Formula & Space group & System & measured & Theory & Result \\
\hline
HfTiO4 & Pmn21 & - & HfTiO4 (orthorhombic, Pbcn): optical gap 3.42 eV (nanostructure, nanocrystalline sputtered film, allowed indirect transition, optical transmission) & HSE06 hybrid DFT & calculated band gap 5.0 eV \\
Ti2Ru4PtAl3 & R3m & -1.5% uniaxial strain along [0001] & - & DFT-LDA & volume 13 Å³/atom \\